Calculated properties

At the r²SCAN+rVV10 level, Rb2Te3 in Immm shows a b-axis hole effective mass of 0.89 m0, a hole mass along the a-axis of 0.96 m0 and an effective mass of holes in the c direction of 11 m0. At the r²SCAN+rVV10 level, lead diselenide (PbSe₂) in No. 58 shows a NN Se–Se separation of 2.37 Å and a Pb–Se nearest-neighbor distance of 3.04 Å.